Computed values

| formula | symmetry | system | observed | functional | remark | result |
|---|---|---|---|---|---|---|
| trigonal Nb2W2S3Se5 | P3m1, #156 | neutral sulfur vacancy (site 3 of 3), supercell size: 36 atoms, reference: pure elements | - | rev-vdW-DF2 | doubtful: it includes the strain energy of another functional's geometry | ΔEf 2.99 eV |
| Nb2CS2 | R-3m | sheet, 2 layers | - | optB88-vdW | doubtful | work function φ 5.87 eV |
| Hf3ZrS7Se | P1 | Y substituting for Hf (site 2 of 3), 1 in 6 | - | PBE+D3(BJ) | - | cell parameter a 3.666 angstrom; cell length b 6.349 angstrom; unit cell dimension c 12.01 angstrom; average distance from the impurity site to the 6 nearest atoms 2.667 angstrom; ΔV/V (per-atom volumes) 0.717 % |
| orthorhombic ordered Zr1.5Ti0.5N | Amm2, #38 | substitutional tantalum on the zirconium site (site 2 of 2), 1-in-12 replacement | - | DFT (r2SCAN) | - | density of electronic states g(E) within roughly 0.4 eV on either side of the Fermi level 0.459 states/eV per atom |
| Sn2Si3C2Ge3 | Cm | - | - | DFT-LDA | - | cell parameter a 6.410 angstrom; cell length b 3.701 angstrom; unit cell dimension c 15.76 angstrom |
| orthorhombic Sb2Se3 (antimony selenide) | Pnma, #62 | isolated sheet, 1 ML | Sb2Se3 (Pnma): electron affinity 4.15 eV | HSE06@PBE | - | electron affinity 4.12 eV |
| triclinic InGa2Al3As6 | P1, #1 | neutral oxygen in an interstitial position, supercell size: 24 atoms, reference: pure elements | - | DFT (r2SCAN) | doubtful: it includes the strain energy of another functional's geometry | ΔEf -1.86 eV |
| ZrTiO4 | Pmmm | - | ZrTiO4 (orthorhombic, Pbcn): density 5.15 g/cm³ (theoretical density from unit cell) | DFT (r2SCAN) | - | mass per unit volume 4.794 g cm⁻³; average nearest-neighbour interatomic distance 2.009 angstrom; cell parameter a 3.126 angstrom; cell length b 6.689 angstrom; unit cell dimension c 6.729 angstrom; mean nearest-neighbour (NN) distance of zirconium for a coordination number of 6 2.070 angstrom |